Relaxed structures from a DFT study of the aqueous cleavage of the Si-O bond of Si(OH)3-OC2H5 (a cluster model of deposited SiO2) by H3PO4; 3 further explicit waters

They can include metastable forms and fragments. Learned potentials proposed many of the starting structures.

The reactants' complex (2 C, 17 H, 11 O, 1 P and 1 Si atoms, singlet), relaxed in B3LYP-D4 in a continuum of water:
32
pbc="F F F"
C 1.809 -0.006 -3.215
C 1.293 -0.524 -1.887
O 0.473 0.456 -1.209
Si -1.098 0.84 -1.572
O -1.228 1.899 -2.806
O -1.672 1.631 -0.273
O -1.903 -0.523 -1.959
O 1.291 0.853 1.238
P 0.393 0.084 2.282
O 1.005 -1.329 2.538
O 0.653 0.792 3.646
O -1.04 0.055 1.842
O -1.883 -2.037 0.299
O -0.316 3.172 3.923
O 0.617 -3.051 0.679
H 0.985 0.186 -3.921
H 2.475 -0.757 -3.669
H 2.378 0.926 -3.079
H 2.123 -0.747 -1.201
H 0.705 -1.446 -2.019
H -0.996 1.615 -3.703
H -1.53 1.165 0.589
H -1.974 -1.188 -1.227
H 1.004 0.738 0.278
H 0.884 -2.018 1.784
H 0.27 1.732 3.736
H -1.7 -1.327 0.963
H -2.676 -2.502 0.607
H 0.08 3.799 3.297
H -1.266 3.184 3.718
H -0.311 -2.818 0.427
H 1.153 -2.855 -0.106

The products' complex (2 C, 17 H, 11 O, 1 P and 1 Si atoms, singlet), relaxed in B3LYP-D4 in a continuum of water:
32
pbc="F F F"
C 2.349 2.33 -0.309
C 2.538 0.951 0.287
O 1.706 0.818 1.457
Si -0.185 -1.975 -1.008
O 0.201 -0.789 -2.046
O -0.853 -3.243 -1.788
O 1.095 -2.582 -0.227
O -0.78 0.899 1.017
P -1.56 -0.433 1.306
O -1.202 -1.078 2.594
O -3.07 -0.068 1.216
O -1.293 -1.385 0.076
O -3.776 0.819 -1.086
O 1.457 -1.755 2.322
O -1.177 1.503 -1.695
H 2.629 3.115 0.412
H 2.983 2.44 -1.202
H 1.301 2.489 -0.61
H 3.587 0.79 0.585
H 2.266 0.17 -0.441
H 1.807 -0.089 1.834
H -1.469 -3.067 -2.515
H 1.292 -2.31 0.707
H 0.249 0.884 1.196
H -4.096 0.105 -1.659
H -0.275 0.081 -1.996
H -2.908 1.096 -1.468
H -3.39 0.276 0.299
H 1.905 -2.29 2.994
H 0.525 -1.631 2.623
H -0.957 1.603 -0.745
H -0.9 2.326 -2.127

An intermediate (2 C, 17 H, 11 O, 1 P and 1 Si atoms, singlet), relaxed in B3LYP-D4 in a continuum of water:
32
pbc="F F F"
C -3.19 1.019 -1.018
C -2.147 0.035 -0.531
O -1.311 0.642 0.488
Si -0.122 -0.413 1.675
O 0.286 1.103 2.206
O 0.952 -1.311 2.68
O -1.534 -1.143 2.133
O 2.774 -1.798 -0.649
P 1.708 -0.662 -0.759
O 0.586 -1.021 0.274
O 1.111 -0.904 -2.187
O 2.23 0.719 -0.556
O 3.105 -2.591 1.761
O -0.148 1.121 -3.206
O 0.157 2.444 -0.817
H -3.844 1.344 -0.194
H -2.72 1.908 -1.467
H -3.814 0.538 -1.788
H -1.502 -0.31 -1.352
H -2.609 -0.84 -0.059
H 1.041 1.116 2.812
H 0.844 -1.21 3.636
H -1.41 -1.906 2.716
H 0.255 3.373 -0.558
H 1.034 2.007 -0.677
H 0.624 -0.109 -2.603
H 2.946 -2.149 0.305
H 2.97 -3.547 1.852
H 0.357 1.533 -3.923
H -0.119 1.765 -2.46
H 2.307 -2.165 2.182
H -0.817 1.412 0.082

An intermediate (2 C, 17 H, 11 O, 1 P and 1 Si atoms, singlet), relaxed in B3LYP-D4 in a continuum of water:
32
pbc="F F F"
C -2.856 0.3 -1.088
C -1.776 1.364 -1.159
O -0.54 0.902 -0.586
Si 0.641 -0.084 -1.282
O 0.067 -0.033 -2.903
O 2.125 0.644 -1.618
O 0.447 -1.753 -1.227
O -0.099 1.142 1.893
P 1.233 0.316 1.833
O 2.45 1.223 2.154
O 1.335 -0.3 0.453
O 1.232 -0.716 2.979
O -1.423 -2.686 0.566
O -0.701 -2.297 3.108
O 3.524 2.18 0.077
H -3.802 0.699 -1.486
H -3.026 -0.016 -0.046
H -2.58 -0.586 -1.682
H -2.066 2.25 -0.574
H -1.608 1.69 -2.195
H 0.049 0.832 -3.335
H 2.243 0.863 -2.554
H 0.13 -2.106 -2.073
H -0.461 1.167 0.936
H 2.921 1.649 1.326
H 3.067 1.625 -0.613
H -1.009 -2.439 2.166
H -0.726 -2.355 -0.051
H -1.45 -1.89 3.571
H 0.406 -1.369 3.041
H -2.21 -2.164 0.347
H 4.464 1.948 0.022
